Formula, Space group, Case, Method, Remark, Result
one rhenium atom on a suspended hexagonal BN single layer containing a double vacancy, -, at its final position after adsorption, r2SCAN+rVV10, -, Bader charge of Re 0.86 e; Hirshfeld moment of Re 1.00 μB; net spin moment 1 μB; shortest Re-N distance 1.96 Å; shortest Re-B distance 2.18 Å
β-phase Si3N4(0001) with surface group densities of 6.0 nm⁻² (NH2) and 6.0 nm⁻² (NH), -, "reaction N-BCl2* + NH3 → N-BCl(NH2)* + HCl (co-reactant's ligand exchange; following N-H* + BCl3 → N-BCl2* + HCl; the grafted B is bonded to one NH of the surface), surface cell area 1.50 nm²", ωB97M-V//r2SCAN+rVV10 with a CCSD(T) cluster correction, r2SCAN+rVV10 missed its lab check on barriers, "activation barrier (from the adsorbed state) 0.45 eV; transition-state energy (relative to the separated reactants) -0.43 eV; reverse barrier (from the adsorbed products) 0.65 eV; overall barrier (largest rise from any state to a later one, desorption included) 0.99 eV"
bare monoclinic ZrO2(-111), -, "etch step CCl4(g) → CCl3 (near the surface, with no covalent bond to it) + Cl (on 1 Zr), where the CCl3 is held as a cation (CCl4 breaking its C-Cl bond), 1.33 nm² cell", transition-state theory on RPBE//r2SCAN+rVV10, not checked against measurements, "log10 of the rate of crossing the barrier in s⁻¹ (from the gas at 1 Torr, per free site, 25 °C) -22.6; log10 of the rate of crossing the barrier in s⁻¹ (from the gas at 1 Torr, per free site, 250 °C) -12.1; log10 of the rate of crossing the barrier in s⁻¹ (from the gas at 1 Torr, per free site, 600 °C) -6.4"
"Ge-doped InGaZnO4 (R3m, 25% of Ga sites substituted, 3.1×10²¹ cm⁻³)", -, "crystalline, separate Ga and Zn layers, periodic dopants (q = 0), undoped r2SCAN cell, w/o SOC", r2SCAN meta-GGA, not checked against measurements, Fermi level above the conduction band edge (undoped host with as many electrons in rigid bands) 1.979 eV; density of states at the Fermi level (undoped host with as many electrons in rigid bands) 3.4e+21 per eV per cm³
bare RuAl(110), -, "surface Ru atom (bonded to H, 6 Al and 4 Ru, and to C of the adsorbate; 0.1 Å above the adsorbate-free surface's top heavy atom; one of 2 alike) beside intact adsorbed (2,4-dimethylpentadienyl)(ethylcyclopentadienyl)ruthenium, coverage 1.00 per nm²", r2SCAN ΔSCF on r2SCAN+rVV10 geometries, "its lab check passed, but had no case like this; partly dissociated, with a bond stretched by over 18%; its calibration, in a metal, may not carry over", "core-level Ru 3d5/2 binding energy (from the Fermi level, calibrated to one measured line) 278.78 eV"
gaseous AlMe2(CF3), -, name: dimethyl(trifluoromethyl)aluminium, binary-encounter-Bethe (BEB) theory on Hartree-Fock orbitals with an ωB97M-V threshold, not checked against measurements, peak total electron-impact ionization cross section 12.4 Å²; electron energy at the peak of the ionization cross section 88 eV
zinc-blende GeSi, F-43m, "Nb on Ge's site, ordered model, charge -1, 2 unpaired electrons, no free-carrier scattering, 1e20 defects/cm³, 300 K, relaxation-time approximation", r2SCAN + T-matrix and Boltzmann transport, "this method missed its lab check on dopants that give free carriers; leaves out scattering by the defect's spin or reorientation; the real, disordered material conducts heat much less well", phonon frequency (below which 50% of the heat is carried) 1.6 THz; phonon mean free path (below which 50% of the heat is carried) 640 nm
the gas-phase dissociation Ga(OH)2 → Ga(OH) + OH, -, -, ωB97M-V//ωB97X-D3(BJ), not checked against measurements, bond dissociation energy at 0 K 2.05 eV